Simulation summary

Calculations on NbVO4 (space group Cmmm) with r2SCAN (remark: doubtful: it includes the strain energy of another functional's geometry) yield a formation energy of -2.8 eV per atom.